Simulation summary

Within HSE06 with spin-orbit coupling where it matters, at 300 K, ZnO (F-43m) is found to have a hole density-of-states effective mass (HSE06) of 2.88 m₀.